Fe2ClF5 (Imm2)
functional: r2SCAN+U
theoretical density: 3.51 g/cm^3
signed distance to the hull of all other phases (positive above): 51 meV atom⁻¹